First-principles data

| compound | symmetry | system | method | remark | formation energy [eV] |
|---|---|---|---|---|---|
| La5Ru2Zn | Fmmm, No. 69 | neutral Ru vacancy, pure-element reservoirs, 32-atom supercell | DFT-r2SCAN | - | 1.06 |
| PdCu2In | P4/mmm, No. 123 | neutral Cu on the Pd site, pure-element reservoirs, 32-atom supercell | r2SCAN+SOC | - | 1.04 |
| SrMg2InGe | I4mm, No. 107 | neutral Mg on the In site, pure-element reservoirs, 25-atom supercell | MACE-MPA-0 (machine-learned potential) | - | 0.62 |
| Mg3HgS4 | Cmmm | neutral S vacancy (next to 1 Hg and 5 Mg), 32-atom cell, from the pure elements | DFT-r2SCAN | - | 1.71 |
| Ba5Ca | Amm2, No. 38 | neutral Ca on the Ba site (site 1 of 5), Ca-rich environment, 36 atoms per supercell | r2SCAN+SOC | doubtful: it includes the strain energy of another functional's geometry | 0.15 |
| Ba3Zn4Ga2 | C2/m | neutral Ga vacancy, 27-atom cell, from the pure elements | PET-OMat-S (machine-learned potential) | - | 0.95 |
| GaAl3Sb4 | I-42m | neutral Sb-on-Ga antisite, 32-atom cell, from the pure elements | r2SCAN+SOC | doubtful: it includes the strain energy of another functional's geometry | 1.84 |
| Ta3PbS6 | P63/mcm, No. 193 | neutral Ta vacancy (site 2 of 2), pure-element reservoirs, 40-atom supercell | DFT-PBEsol | - | 5.09 |
| cesium tetrachloroferrate(III) (CsFeCl4) | Pnma, No. 62 | neutral Li in an interstitial position, pure-element reservoirs, 24-atom supercell | DFT-PBEsol | - | -2.25 |
| ScBiS2 | P1, No. 1 | neutral S vacancy (site 4 of 4), pure-element reservoirs, 32-atom supercell | DFT-HSE06 | doubtful: a reported test of magnetic order or of stability may not show what is said of it | 3.25 |
| Mn3GaVSe8 | R3m, No. 160 | neutral Se vacancy (next to 1 Ga and 3 Mn), pure-element reservoirs, 26-atom supercell | DFT-r2SCAN | doubtful: the cell may not be fully relaxed | 1.93 |
| L12 YPd3 | Pm-3m, No. 221 | neutral Pd vacancy, Pd-rich environment, 32 atoms per supercell | MACE-MPA-0 (machine-learned potential) | - | 1.59 |
| TiAl2Cl8 | C2/c, No. 15 | neutral Al on the Ti site, pure-element reservoirs, 44-atom supercell | r2SCAN+D3(BJ)-ATM | doubtful: it includes the strain energy of another functional's geometry | 2.43 |
| CaCoNiGe2 | I-4m2, No. 119 | neutral Ge vacancy, pure-element reservoirs, 25-atom supercell | DFT-PBEsol | - | 2.89 |
| TiMo3Se4Te4 | P3m1, No. 156 | neutral Te on the Se site (site 4 of 4), pure-element reservoirs, 36-atom supercell | DFT-HSE06 | doubtful: it includes the strain energy of another functional's geometry | 0.72 |
| Ca2Cu2PAs | P-6m2, No. 187 | neutral Cu on the Ca site, pure-element reservoirs, 24-atom supercell | DFT-r2SCAN | - | 3.63 |
| Sr8ZnBi5 | I-4 | neutral Bi vacancy (site 1 of 2), 28-atom cell, from the pure elements | DFT-HSE06 | doubtful: it includes the strain energy of another functional's geometry | 2.62 |
| V2Ru5Ir | Amm2, No. 38 | neutral Ir vacancy, pure-element reservoirs, 32-atom supercell | r2SCAN+SOC | - | 2.95 |
| TlO3Cl | R3m, No. 160 | neutral Tl vacancy, pure-element reservoirs, 35-atom supercell | SevenNet-0 (machine-learned potential) | doubtful: it relaxed to a cell whose proportions differ from the given one's by over 8% | 1.87 |
| CsCl-type LaTl | Pm-3m, No. 221 | neutral B in an interstitial position, La-rich environment, 32 atoms per supercell | DFT-PBEsol | - | 1.28 |
| Mg4Sc5Au | P4/mmm, No. 123 | neutral Sc vacancy (site 1 of 3), pure-element reservoirs, 40-atom supercell | DFT-HSE06 | doubtful: it includes the strain energy of another functional's geometry | 1.56 |
| Nb4Mo5 | P-3m1, No. 164 | neutral Mo vacancy (next to 1 Mo and 7 Nb), Nb-rich environment, 36 atoms per supercell | WC | doubtful: it includes the strain energy of another functional's geometry | 3.18 |
| Cd6ZnTe7 | R3m, No. 160 | neutral Te vacancy (site 7 of 7), pure-element reservoirs, 42-atom supercell | MACE-MPA-0+D3(BJ) (machine-learned potential) | - | 2.19 |
| ZrTiSe3Te | P3m1, No. 156 | neutral Te on the Ti site, pure-element reservoirs, 54-atom supercell | r2SCAN+D3(BJ) | - | 3.73 |
| Ta4NbVN6 | P-6, No. 174 | neutral Ta vacancy (site 1 of 3), pure-element reservoirs, 36-atom supercell | SevenNet-0 (machine-learned potential) | - | 2.33 |
| Ca8As5Se | I-4, No. 82 | neutral As self-interstitial, pure-element reservoirs, 28-atom supercell | DFT-r2SCAN | - | 0.95 |
| Sc3SiC | Pm-3m | neutral C vacancy, 35-atom cell, from the pure elements | DFT-HSE06 | doubtful: it includes the strain energy of another functional's geometry | 2.91 |
| TiTa3Nb2C3 | P3m1, No. 156 | neutral Ti vacancy, pure-element reservoirs, 36-atom supercell | optB88-vdW | doubtful: it includes the strain energy of another functional's geometry | 5.01 |
| ReSSe | I-4m2, No. 119 | neutral S on the Se site, pure-element reservoirs, 24-atom supercell | DFT-PBEsol | - | -0.10 |
| Cu2ZnSiSe3Te | Cm, No. 8 | neutral Se vacancy (site 1 of 2), pure-element reservoirs, 32-atom supercell | DFT-r2SCAN | - | 2.86 |
| WMoSiGe3 | Cm, No. 8 | neutral Ge vacancy (next to 3 Ge, 3 Mo, 2 Si and 2 W), pure-element reservoirs, 36-atom supercell | PET-OMat-S (machine-learned potential) | - | 1.30 |
| Tl2MnSnTe4 | I-42m, No. 121 | neutral Sn vacancy, pure-element reservoirs, 32-atom supercell | DFT-r2SCAN | not the ground state | 3.02 |